Computed values

## BeCd₂ZnS₄(11-20) surface (space group R3m), 3.8 Å film
HSE06 results
calculated smallest direct gap: 3.711 eV

## VB (space group Pnma)
r2SCAN results
elastic Debye temperature: 1044 K